Simulation summary

Task: estimate the hybrid DFT (HSE06) result for rhodium at an interstitial site in monoclinic HfO2 (μ_tot(q = +2) = 1 μB, μ_tot(q = +1) = 0 μB) (remark: the host also self-traps holes; such energies were too low in their lab check).
Answer: vertical emission energy for radiative hole capture at charge state +1 1.30 eV and vertical photoionization energy for hole emission from charge state +2 3.19 eV